Calculated properties

A C atom (bonded to 2 H, C and S) of intact adsorbed EtSH on amorphous HfO2 with 6.7 OH per nm² (coverage 0.84 per nm²) was studied in HSE06 ΔSCF on r2SCAN+rVV10 geometries (remark: not checked against measurements; one small patch, and a learned potential made the glass), where its core-level C 1s binding-energy shift (relative to C bonded to 2 H, C and S in gaseous EtSH) equals -1.08 eV.
the polar dissociation of an isolated IrHCl2 molecule to IrCl2⁺ and H⁻ by electron impact was studied in ωB97M-V//ωB97X-D3(BJ) (remark: not checked against measurements), where its thermochemical onset at 0 K equals 11.92 eV.
the aqueous cleavage of the Si-N bond of Si(NHSiH3)(NH2)2-NH2 (a cluster model of silicon nitride) by HF2⁻ (3 further explicit waters, etchant at 1 mol/L, an alternative to the lowest path found, associative path) was studied in ωB97M-V/C-PCM//B3LYP-D4 (remark: this method missed its lab check; ωB97M-V's Si-N barriers are far below those from measured etch rates), where its Gibbs free energy barrier at 25 °C (largest rise from the reactants or any preceding minimum) equals 54.1 kJ/mol.
Within ωB97X-D3(BJ), gaseous InBr3(PMe3)⁻ (doublet, anion of: tribromo(trimethylphosphine)indium) is found to have a net Hirshfeld charge on the In atom of 0.19 e, a Hirshfeld net atomic charge on each bromine of -0.42 e, a Hirshfeld charge on the trimethylphosphine ligand of 0.07 e, a Hirshfeld spin on In of 0.56, a Hirshfeld atomic spin population of each Br of 0.14 and a trimethylphosphine ligand spin population (Hirshfeld analysis) of 0.01.